Simulation summary

When Zn2Ga2S5 (P-3m1) is calculated with PET-OMAD-S+D3(BJ) (machine-learned potential), the C44 is 17.93 GPa and the Poisson's ratio (Voigt–Reuss–Hill average) is 0.287. We ran r2SCAN on PtPdCu6 (P4/mmm) and found that its V/N is 12.4 Å^3/atom. When SrRhZnAl2 (I4mm) is calculated with PET-OMat-S (machine-learned potential), the compression modulus is 62 GPa. We ran r2SCAN on Ti3AuN2 (P63/mmc) and found that its formation energy from the elements is -1.46 eV/atom. We ran PBEsol on K5H4Cl (Immm) and found that its V/N is 24.3 Å^3/atom. We ran SevenNet-l3i5+D3(BJ) (machine-learned potential) on KNaO (P4/nmm) and found that its V/N is 16.2 Å^3/atom. When Lu3As2Bi (P-3m1) is calculated with rMS-RPBEl (remark: doubtful: it includes the strain energy of another functional's geometry), the formation energy from the elements is -1.20 eV/atom. We ran MACE-MPA-0 (machine-learned potential) on LiZrSe2 (P-3m1) (+0.75% uniaxial strain along [0001]) and found that its V/N is 20.4 Å^3/atom.